## (001)-oriented pyrite-type PdSe2 surface, film 9.5 angstroms in thickness
r2SCAN results
γ_surf: 0.27 J/m²

## (001)-oriented TaSTe surface (space group I-4m2, no. 119), film 10.4 angstroms in thickness
PBEsol results
γ_surf: 0.41 J/m²

## (110)-oriented B2 MgAu surface, film 16.1 angstroms in thickness
PBE results
remark: doubtful: it includes the strain energy of another functional's geometry
γ_surf: 0.77 J/m²

## (111)-oriented cubic Ag2O surface (space group Pn-3m, no. 224), film 8.1 angstroms in thickness
PBE+D3(BJ) results
remark: doubtful: it includes the strain energy of another functional's geometry
γ_surf: 0.74 J/m²

## (100)-oriented YSc2In2N5 surface (space group C2/m, no. 12), film 14.2 angstroms in thickness
MACE-MPA-0 (machine-learned potential) results
γ_surf: 1.49 J/m²

## (11-20)-oriented w-BN surface, film 7.6 angstroms in thickness
r2SCAN results
remark: doubtful: it includes the strain energy of another functional's geometry
γ_surf: 2.38 J/m²

## (11-20)-oriented Ge3SSeTe surface (space group P3m1, no. 156), film 7.9 angstroms in thickness
PBE results
remark: doubtful: it includes the strain energy of another functional's geometry
γ_surf: 0.11 J/m²

## (110)-oriented CuP2 surface (space group P21/c, no. 14), film 7.1 angstroms in thickness
r²SCAN+D3(BJ) results
remark: doubtful: it includes the strain energy of another functional's geometry
γ_surf: 1.06 J/m²

## (110)-oriented cubic double perovskite Ba2CaMoO6 surface, film 5.9 angstroms in thickness
PW91 results
remark: doubtful: it includes the strain energy of another functional's geometry
γ_surf: 0.89 J/m²

## galena (PbS) (space group Fm-3m, no. 225), (001)-oriented surface, film 15.1 angstroms in thickness
CHGNet 0.3.0 (machine-learned potential) results
γ_surf: 0.10 J/m²

## (111)-oriented LuIn3 surface (space group Pm-3m, no. 221), film 10.4 angstroms in thickness
SCAN results
remark: doubtful: it includes the strain energy of another functional's geometry
γ_surf: 0.74 J/m²

## (11-20)-oriented GaAlP2 surface (space group P3m1, no. 156), film 11.5 angstroms in thickness
PET-OMAD-S+D3(BJ) (machine-learned potential) results
γ_surf: 1.16 J/m²

## (110)-oriented zincblende AlP surface (space group F-43m, no. 216), film 9.7 angstroms in thickness
LDA results
γ_surf: 1.09 J/m²

## YScInN3 (space group I4mm), (110) surface, 7.0 Å film
PBE results
remark: doubtful: it includes the strain energy of another functional's geometry
γ_surf: 0.81 J/m²

## (10-10)-oriented InGaS3 surface (space group R32, no. 155), film 5.6 angstroms in thickness
PET-MAD-S 1.6 (machine-learned potential) results
γ_surf: 0.09 J/m²

## MgCd3Te4 (space group R3m), (11-20) surface, 6.9 Å film
PBEsol results
γ_surf: 0.31 J/m²